First-principles data

crystal, symmetry, case, method, mean distance to the nearest neighbour [Å], distance between the film's outermost nuclei [Å], shortest distance between two atoms [Å]
Pt2AuCu, P63/mmc, "(11-20) surface, 6.9 Å film", r2SCAN, 2.597, 5.728, 2.489